ωB97M-V//r²SCAN+rVV10 with a CCSD(T) cluster correction gives the reaction BCl3 → BCl2* + Cl* on dried a-SiO2 substrate with strained Si exposed at the surface and free OH at 1.4 groups/nm² (1.45 nm² of surface per supercell) (remark: r2SCAN+rVV10 missed its lab check on barriers; one patch of a glass that a learned potential made; the slab has a lower form) an energy of the transition state with respect to the separated reactants of -0.24 eV.